ordered Ba0.5Sr0.5Te (R-3m)
functional: r²SCAN
lattice parameter a: 4.866 Å
c lattice constant: 23.86 Å

Ni5GaBi (P4/mmm)
functional: r²SCAN
lattice parameter a: 3.608 Å
c lattice constant: 7.226 Å

Ti2Ni2Ga (P4/mbm), neutral Ti_Ga defect, 30 atoms per supercell, pure elements as reference
functional: AM05
remark: doubtful: it includes the strain energy of another functional's geometry
formation enthalpy: 1.24 eV

SbAs2Se6 (C2/c)
functional: HSEsol
N(E) within ~0.4 eV of E_F: 0.227 states/eV per atom

Cd2HgS3 (P1)
functional: r²SCAN
calculated width of the largest electronic gap close to E_F: 0.907 eV
calculated E_LUMO − E_HOMO: 0.907 eV

Na2CN2 (disodium cyanamide) (C2/m)
functional: HSE
calculated E_g: 4.23 eV

Y2C electride (R-3m), (11-20) surface, 7.1 Å film
functional: SG4
N(E) within ~0.2 eV of E_F: 0.864 states/eV per atom

rhombohedral neodymium oxyfluoride, (0001) slab, 13.0-Å-thick slab
functional: GGA-PBEsol
remark: doubtful: the run may have ended in a false, metastable or unconverged electronic or spin state
ionization potential: 4.09 eV

RbErO2 (R-3m), (11-20) slab, 3.4-Å-thick slab
functional: GGA-PBEsol
γ_surf: 0.74 J/m^2

UMn4P2 (P42/mnm), (001) slab, 8.9-Å-thick slab
functional: HSE
remark: doubtful
WF: 3.95 eV

ZrTa3Ga2 (Fmm2), (110) surface, 6.7 Å film
functional: BEEF-vdW
remark: doubtful: it includes the strain energy of another functional's geometry
γ_surf: 2.25 J/m^2

CuSn2 (Fm-3m), Ga substituting for Sn, 1 in 16
functional: MACE-MPA-0 (machine-learned potential)
substitution energy: -0.10 eV

RhCoCuAl3 (C2)
functional: rMS-RPBEl
N(E) within ~0.4 eV of E_F: 0.444 states/eV per atom

CaNi2Ga2 (I4/mmm), neutral V_Ni defect, 25-atom host supercell
functional: BEEF-vdW
N(E) within ~0.4 eV of E_F: 0.588 states/eV per atom

ordered Cd0.625Zn0.375S0.375Se0.625 (P3m1), P_S defect (site 1 of 3), 1 out of 9
functional: GGA-PBEsol
substitution energy: 2.01 eV

BaY2S3 (P-3m1), Ta_Y defect, 1 out of 8
functional: r²SCAN
substitution energy: 4.41 eV

Ba2SrCaP2O (Immm)
functional: GGA-PBEsol
atomic volume: 26.3 A^3/atom

ordered Al2In0.5Ga0.5NAs2 (Cm)
functional: r²SCAN
average distance between each In atom and its closest neighbour: 2.248 Å
average distance between each Al atom and its closest neighbour: 2.080 Å

BaGa5, (10-10) film, about 8 Å thick
functional: DFT-LDA
remark: doubtful
N(E) within ~0.2 eV of E_F: 0.295 states/eV per atom

SnGe4Se4Te (R3m), (11-20) surface, 4.0 Å film
functional: HISS
EA: 3.79 eV

ordered In0.5Al0.5P0.5As0.5 (P-4m2), Cd_Al defect, dopant: Cd, 6.25%
functional: HSE
remark: doubtful: the k-mesh, or the interpolation on it, may be too coarse
calculated width of the largest electronic gap close to E_F: 1.816 eV

CuInTe2 (I-42d), Ag substituting for Cu, 1 in 8
functional: GGA-PBEsol
substitution energy: 0.06 eV

La4Sc (I4/mmm)
functional: PET-OMat-S (machine-learned potential)
atomic volume: 34.4 A^3/atom

ordered Cd0.6Hg0.4S0.2Te0.8 (P1), Zn_Cd defect (next to 4 Te), 1 out of 9
functional: HSE
calculated width of the largest electronic gap close to E_F: 0.794 eV
calculated E_LUMO − E_HOMO: 0.794 eV

ScNbN2 (P63/mmc), (11-20) slab, 6.1-Å-thick slab
functional: r²SCAN
γ_surf: 3.02 J/m^2

LaH6P3O12 (P3), As_P defect, 1 out of 9
functional: DFT-LDA
remark: doubtful: it includes the strain energy of another functional's geometry
substitution energy: 4.45 eV

CoPt2Cu (I4/mmm), (100) slab, 5.7-Å-thick slab
functional: vdW-DF-C09
N(E) within ~0.2 eV of E_F: 1.541 states/eV per atom
spin polarization near E_F: -64.42 %
largest single-site spin moment (m_max): 2.072 μ_B

Hf3Cr3AsP2 (P-62m)
functional: vdW-DF
N(E) within ~0.4 eV of E_F: 0.712 states/eV per atom

martensitic NbCo2Sn, neutral V_Nb defect (14-fold site), 32 atoms per supercell, pure elements as reference
functional: DFT-LDA
remark: doubtful: it includes the strain energy of another functional's geometry
formation enthalpy: 1.22 eV

hexagonal GST-147 (P-3m1), Ni_Ge defect, 1 out of 4
functional: DFT-LDA
net magnetic moment of the simulation cell (spin only): 1.999 μ_B
largest single-site spin moment (m_max): 0.971 μ_B

HoPO4 (I41/amd), (110) surface, 4.9 Å film
functional: GGA-PBEsol
largest single-site spin moment (m_max): 3.821 μ_B

Ba2Pd6AlB (C2/m)
functional: r2SCAN+rVV10
N(E) within ~0.4 eV of E_F: 0.379 states/eV per atom